First-principles data

crystal; space group; case; theory; remark; result; experiment
K2BeO2; P2_1/c; -; DD-RSH-CAM; -; "theoretical widest gap near the Fermi level 7.114 eV; theoretical gap between filled and empty levels 7.114 eV"; -
BaLaPd2Sb2; P-3m1; neutral Ba-on-La antisite, 24-atom cell, from the pure elements; r2SCAN; doubtful; defect formation energy 1.15 eV; -
Lu2SiO5; P21/c; Hf substituting for Lu (site 2 of 2), 1 in 8; DD-r2SCANH; doubtful: differences from other cells or methods may come from unequal k-meshes, smearings or other settings; largest spin moment on one atom 0.281 μB; -
ZnSe; R3m; (11-20) surface, 9.9 Å film; r2SCAN; -; theoretical smallest direct gap 2.476 eV; bulk ZnSe (cubic, F-43m): band gap = 2.67 eV (300 K)
SrAu3; R-3m; (11-20) face, 4.7 Å thick; vdW-DF3-opt1; -; density of states within about 0.2 eV of the Fermi level 0.291 states/eV per atom; -
MgFeIr2; P4/mmm; neutral Ir vacancy, 32-atom cell, from the pure elements; SevenNet-l3i5 (machine-learned potential); -; defect formation energy 0.62 eV; -
LiBaBi; P4/nmm; (100) face, 7.5 Å thick; HSE06; -; ionization potential 3.29 eV; -
CaTa2NbO8; Cm; -; PBEsol; -; volume 14.2 Å³ per atom; -
Zr3TiO8; Pm; -; PBEsol; -; median energy of the optical transitions 7.255 eV; -
BeCu2SiTe4; I-42m; Sb atom occupying a Te lattice site (SbTe), 1 out of 16; r2SCAN; -; "lattice constant a 5.789 Å; lattice constant c 11.96 Å; mean distance from the doped site to its 4 nearest neighbours 2.512 Å; change in volume per atom -0.212 %"; -
YZnGa2; P4/mmm; neutral Zn monovacancy (VZn), 32-atom supercell, referenced to the pure elements; r2SCAN+SOC; doubtful: it includes the strain energy of another functional's geometry; defect formation energy 0.98 eV; -
YPdAs; P6_3mc; (11-20) face, 4.3 Å thick; TASK; -; electron affinity 2.65 eV; -
Hf2ZrTiN4; P4/mmm; Pb atom occupying a Zr lattice site (PbZr), 1 out of 4; r2SCAN+SOC; doubtful: it includes the strain energy of another functional's geometry; substitution energy 8.34 eV; -
Ga7Te10; R32; Hg atom occupying a Ga lattice site (HgGa) (site 1 of 3), 1 out of 14; HSE06; doubtful: it includes the strain energy of another functional's geometry; substitution energy 1.12 eV; -
Hf3Ti2In; Cmmm; -; r2SCAN; -; energy of formation -0.09 eV per atom; -
ZrTa2C3; C2/c; neutral Ta antisite on the Zr site (TaZr), 36-atom supercell, referenced to the pure elements; r2SCAN+SOC; doubtful: it includes the strain energy of another functional's geometry; defect formation energy 0.83 eV; -
GaSb; -; (100)-oriented film, thickness t ≈ 14 Å; HSE06; -; density of states within about 0.2 eV of the Fermi level 0.326 states/eV per atom; -
Pd3Ni; -; (0001)-oriented film, around 9 angstroms thick, outermost palladium swapped out for zinc; r2SCAN; -; density of states within about 0.2 eV of the Fermi level 0.640 states/eV per atom; -
Hf5ZrC4N2; P3m1; Cl atom occupying a C lattice site (ClC) (site 1 of 4), 1 out of 16; HSE06; -; density of states within about 0.4 eV of the Fermi level 0.155 states/eV per atom; -
Y2IrSi2; -; (100) film, about 13 Å thick (on the ordered crystal's own axes), with La for the outermost Y; PBEsol; -; work function 2.88 eV; -
CaYAgS3; P2_1/m; (001) face, 8.8 Å thick; r2SCAN; -; surface energy 0.47 J/m²; -
LuSc5Hf2N8; Immm; -; PET-OMat-S (machine-learned potential); -; bulk modulus 208 GPa; -
2H-WTe2; P6_3/mmc; Ti atom occupying a W lattice site (TiW), Ti doping level: 5.56%; PBE0; -; largest spin moment on one atom 0.253 μB; -
MgO; P6_3mc; -; PBEsol; -; energy of formation -2.63 eV per atom; MgO (Fm-3m): formation enthalpy = -601.23 kJ/mol (298 K, combustion calorimetry)
BaLa2Zn3; P4/mmm; -; HISS; -; theoretical band gap 0.00 eV; -
δ-MoN; P6_3mc; -; WC; -; density of states within about 0.4 eV of the Fermi level 0.390 states/eV per atom; -
InGaS2; C2/c; (010) face, 11.9 Å thick; r2SCAN+SOC; -; surface energy 0.28 J/m²; -
MgInBr3; Pnma; (001) face, 22.7 Å thick; LDA; -; theoretical band gap 2.00 eV; -
Bi2Si3O9; P6_3/m; -; r2SCAN; -; energy of formation -2.45 eV per atom; -
BaSrNCl; R3m; (11-20) face, 11.8 Å thick; optB88-vdW; doubtful: it includes the strain energy of another functional's geometry; surface energy 0.75 J/m²; -
Sc3Ru2Au; P4/mmm; (101) face, 12.3 Å thick; MGGAC; -; density of states within about 0.2 eV of the Fermi level 0.483 states/eV per atom; -
LaScGa6; P4/mmm; Al atom occupying a Ga lattice site (AlGa) (next to 8 Ga, 2 La and 2 Sc), 1 out of 24; r2SCAN; doubtful: the cells may differ in a second way, such as a distortion that only some of them made, so their differences needn't come from the stated change; "lattice constant a 4.243 Å; lattice constant c 8.713 Å; mean distance from the doped site to its 12 nearest neighbours 2.965 Å; change in volume per atom 0.536 %"; -